First-principles data

[RPBE] CaMg2Cu2 (space group Cmmm), (010) facet, slab: large: H adsorption energy (RPBE) = -0.54 eV, S adsorption energy (RPBE) = -2.76 eV, DFT-RPBE ΔΔE_ads(H − S) = 2.22 eV
[RPBE] LaHg2 (space group P6/mmm), (10-11) facet (remark: relaxed again to a volume 9% larger than its try's): H adsorption energy (RPBE) = -0.03 eV
[RPBE] HfNi2B2 (space group I4/mmm), (112) facet: H adsorption energy (RPBE) = -0.59 eV, S adsorption energy (RPBE) = -1.68 eV, DFT-RPBE ΔΔE_ads(H − S) = 1.09 eV
[RPBE] Zr2N (space group P42/mnm): H adsorption energy (RPBE) = -1.111 eV
[RPBE] Zr2Ni3P3 (space group Pnma), (001) facet: H adsorption energy (RPBE) = -0.52 eV, energy of adsorption of OH (GGA-RPBE) = -1.13 eV, energy of adsorption of H minus that of OH using the Hammer–Hansen–Nørskov revised PBE (RPBE) functional = 0.61 eV
[RPBE] YSc2AsTe3 (space group P21/m), (001) facet: H adsorption energy (RPBE) = 0.74 eV, energy of adsorption of OH (GGA-RPBE) = -0.14 eV, energy of adsorption of H minus that of OH using the Hammer–Hansen–Nørskov revised PBE (RPBE) functional = 0.88 eV
[RPBE] Mn2GaC MAX phase, (0001) facet: H adsorption energy (RPBE) = -0.74 eV, N adsorption energy (RPBE) = -0.66 eV, DFT-RPBE ΔΔE_ads(H − N) = -0.08 eV
[RPBE] GaNb4S8 (space group F-43m), (110) surface, slab: large: H adsorption energy (RPBE) = 0.08 eV
[RPBE] PmIrSi2 (space group Cmcm), (001) facet: H adsorption energy (RPBE) = -0.37 eV, S adsorption energy (RPBE) = -1.85 eV, DFT-RPBE ΔΔE_ads(H − S) = 1.48 eV
[RPBE] ordered Ga0.25Al0.75As (space group I-42m), (102) facet: H adsorption energy (RPBE) = 0.78 eV
[RPBE] Ce7Ti4O6Se12 (space group Cm), (201) facet: H adsorption energy (RPBE) = 0.03 eV
[RPBE] Zr4BN3 (space group Pm-3m), (100) surface: H adsorption energy (RPBE) = -0.27 eV
[RPBE] YMg4Pd2 (space group P42/mnm), (110) surface: H adsorption energy (RPBE) = -0.25 eV, energy of adsorption of CO (GGA-RPBE) = -0.979 eV, energy of adsorption of H minus that of CO using the Hammer–Hansen–Nørskov revised PBE (RPBE) functional = 0.73 eV
[RPBE] Hg2TeS (space group R3m), (11-20) surface (remark: relaxed again to a volume 11% larger than its try's): H adsorption energy (RPBE) = 0.28 eV
[RPBE] CaNd5Mg3 (space group P63/mcm), (10-10) facet: H adsorption energy (RPBE) = -0.86 eV, energy of adsorption of OH (GGA-RPBE) = -2.29 eV, energy of adsorption of H minus that of OH using the Hammer–Hansen–Nørskov revised PBE (RPBE) functional = 1.43 eV
[RPBE] Nb2NiSi2 (space group Immm) (remark: −0.78 eV on another face): H adsorption energy (RPBE) = -0.46 eV
[RPBE] Ni2MnGa (space group I4/mmm), (112) facet (remark: relaxed again to a c axis 6% longer than its try's): H adsorption energy (RPBE) = -0.55 eV, O adsorption energy (RPBE) = 0.12 eV, DFT-RPBE ΔΔE_ads(H − O) = -0.67 eV
[RPBE] D03 LaMg3, (110) facet, slab: large: H adsorption energy (RPBE) = -0.57 eV
[RPBE] AgGe3Te4 (space group Pm), (10-1) surface (remark: relaxed again to a c axis 8% longer than its try's): H adsorption energy (RPBE) = 0.32 eV
[RPBE] full-Heusler Co2FeAl, (110) facet: H adsorption energy (RPBE) = -0.66 eV, S adsorption energy (RPBE) = -2.21 eV, DFT-RPBE ΔΔE_ads(H − S) = 1.55 eV
[RPBE] Ni3RuSi4 (space group Pm), (011) facet: H adsorption energy (RPBE) = -0.487 eV, energy of adsorption of CO (GGA-RPBE) = -1.36 eV, energy of adsorption of H minus that of CO using the Hammer–Hansen–Nørskov revised PBE (RPBE) functional = 0.87 eV
[RPBE] HoPtSi (space group Pnma), (101) surface: H adsorption energy (RPBE) = -0.42 eV, S adsorption energy (RPBE) = -1.96 eV, DFT-RPBE ΔΔE_ads(H − S) = 1.54 eV
[RPBE] Pt4Cu3Al (space group I4/mmm), (114) facet: H adsorption energy (RPBE) = -0.41 eV, S adsorption energy (RPBE) = -1.13 eV, DFT-RPBE ΔΔE_ads(H − S) = 0.73 eV
[RPBE] Mo3Ru (space group Pm-3n), (210) facet: H adsorption energy (RPBE) = -0.84 eV, energy of adsorption of OH (GGA-RPBE) = -1.43 eV, energy of adsorption of H minus that of OH using the Hammer–Hansen–Nørskov revised PBE (RPBE) functional = 0.59 eV
[RPBE] arsenopyrite-type RhSb2, (100) facet: H adsorption energy (RPBE) = 0.00 eV, energy of adsorption of CO (GGA-RPBE) = -1.134 eV, energy of adsorption of H minus that of CO using the Hammer–Hansen–Nørskov revised PBE (RPBE) functional = 1.13 eV
[RPBE] NdRh2GeSi (space group P4/mmm), (001) facet, slab: large: H adsorption energy (RPBE) = -0.14 eV, energy of adsorption of CO (GGA-RPBE) = -0.878 eV, energy of adsorption of H minus that of CO using the Hammer–Hansen–Nørskov revised PBE (RPBE) functional = 0.73 eV
[RPBE] BaPb3O4 (space group P-3m1), (0001) facet: H adsorption energy (RPBE) = -0.04 eV
[RPBE] ZrSi2-type HfGe2, (021) facet: H adsorption energy (RPBE) = 0.06 eV, Cl adsorption energy (RPBE) = -1.27 eV, DFT-RPBE ΔΔE_ads(H − Cl) = 1.33 eV
[RPBE] delta-AuSn (space group P63/mmc), (10-10) facet: H adsorption energy (RPBE) = 0.30 eV, energy of adsorption of OH (GGA-RPBE) = 0.06 eV, energy of adsorption of H minus that of OH using the Hammer–Hansen–Nørskov revised PBE (RPBE) functional = 0.24 eV
[RPBE] Mn7Fe (space group Fm-3m), (111) facet (remark: relaxed again into space group I4/mmm, with a volume 12% smaller than its try's): H adsorption energy (RPBE) = -0.71 eV, energy of adsorption of CH3 (GGA-RPBE) = 0.27 eV, energy of adsorption of H minus that of CH3 using the Hammer–Hansen–Nørskov revised PBE (RPBE) functional = -0.97 eV
[RPBE] W2NiB2 (space group Immm), (112) surface: H adsorption energy (RPBE) = -0.66 eV
[RPBE] YTc4P2 (space group Cmmm), (010) facet: H adsorption energy (RPBE) = -0.37 eV, S adsorption energy (RPBE) = -1.88 eV, DFT-RPBE ΔΔE_ads(H − S) = 1.51 eV